Computed values

At the HSE level, rubidium hexafluoroantimonate (RbSbF$_6$) [Fm$\bar{3}$m] (at the lattice parameters of CsSbF$_6$) (remark: doubtful: two programs disagree under PBEsol) shows a Rb-site bond length averaged over the 6 nearest neighbours of 2.994 Å.